Simulation summary

| Formula | Symmetry | System | Theory | Remark | Result |
|---|---|---|---|---|---|
| CuPd7P2 | #139 | - | PET-MAD-S 1.6 (machine-learned potential) | - | energy of formation -0.39 eV/atom |
| Ti2F3I3 | Amm2 | - | rev-vdW-DF2 | - | energy of formation -2.12 eV/atom |
| Ru2Y4Mg3 | #10 | - | SevenNet-0 (machine-learned potential) | - | lowest optical phonon at the zone centre (negative if imaginary) 74.75 cm⁻¹ |
| Zn3Pt4Mn | #47 | - | r2SCAN | - | longitudinal speed of sound in a polycrystal 4.413 km/s; transverse speed of sound in a polycrystal 2.228 km/s; elastic Debye temperature 306.0 K |
| HfNa2I6 | #148 | freestanding sheet, 1 ML | PET-OMat-S+D3(BJ) (machine-learned potential) | - | energy of formation -1.31 eV/atom |
| BiMgBaH | #129 | - | PBEsol | - | elastic constant C13 22.99 GPa; elastic constant C33 35.40 GPa; elastic constant C44 30.78 GPa; Poisson's ratio (Hill average) 0.213; longitudinal speed of sound in a polycrystal 3.263 km/s; transverse speed of sound in a polycrystal 1.970 km/s |
| MoTiSi (001) | #62 | 8.0 Å thick film | r2SCAN+D3(BJ)-ATM | doubtful: it includes the strain energy of another functional's geometry | surface energy 2.78 J/m2 |
| SrTlSCl | R3m | - | GW (G0W0 from r2SCAN) | - | calculated widest gap near the Fermi level 4.127 eV; calculated gap between filled and empty levels 4.127 eV |
| Na2MnP2O7 (disodium manganese diphosphate) | #2 | - | r2SCAN | - | largest spin moment on one atom 4.404 μB |
| Ti4HfC5 (100) | #87 | 10.3 Å thick film | HSE06 | - | work function 4.21 eV |
| SnPd4Ni2Sr2 | #5 | - | PET-OMat-S (machine-learned potential) | - | shear modulus (Hill average) 25.80 GPa; Young's modulus (Hill average) 70.35 GPa; highest zone-centre vibration of the computed cell 210.2 cm⁻¹; energy of mixing from Sr2Pd6Sn and Sr2Ni6Sn in the C2/m structure 19.21 meV/atom; Poisson's ratio (Hill average) 0.363; longitudinal speed of sound in a polycrystal 3.902 km/s |
| ZnCa4Sr3 (110) | #123 | 5.5 Å thick film | LDA | - | density of states within about 0.2 eV of the Fermi level 1.083 states/eV per atom |
| Al3Ni4Hf | #123 | Ga substituting for Al (site 3 of 3), 1 of 12 replaced | r2SCAN | - | substitution energy 0.62 eV |
| CoRu3WSi5 (110) | #99 | 4.1 Å thick film | HISS | doubtful: it includes the strain energy of another functional's geometry | surface energy 1.73 J/m2 |
| W2Ca2N5 (001) | #12 | 11.4 Å thick film | r2SCAN+D3(BJ) | - | density of states within about 0.2 eV of the Fermi level 0.247 states/eV per atom |
| B3P2Sb | #44 | Ge substituting for B (next to 3 P and 1 Sb), 1 of 27 replaced | r2SCAN+rVV10 | - | calculated widest gap near the Fermi level 0.615 eV; calculated gap between filled and empty levels 0.000 eV |
| Zr3PtNi2Zn3 | P31m | neutral Zn-on-Zr antisite, 27-atom cell | SOGGA | - | density of states within about 0.4 eV of the Fermi level 0.691 states/eV per atom |
| GaZn4Pt5 | #123 | - | r2SCAN | - | density of states within about 0.2 eV of the Fermi level 0.216 states/eV per atom |
| V2CS | #166 | - | SG4 | - | density of states within about 0.2 eV of the Fermi level 0.591 states/eV per atom; mean Fermi velocity 3.130 10⁵ m/s |
| Ga2ZnPt2 (100) | #127 | 10.4 Å thick film | HSE06 | - | calculated band gap 0.00 eV |
| Mn2YGe2 | #139 | - | BEEF-vdW | doubtful: it includes the strain energy of another functional's geometry | energy of formation -0.46 eV/atom |
| Hg2ZnSeTe2 | #5 | - | r2SCAN | - | mean electron mass 0.38 m_e |
| Tl2NaKO2 | #8 | Pb substituting for Tl (site 1 of 2), 1 of 12 replaced | PET-OMat-S (machine-learned potential) | - | substitution energy 0.02 eV |
| MoWS3Se | #31 | freestanding sheet, 2-layer | HSE06+D3 | - | cleavage energy 0.38 J/m2 |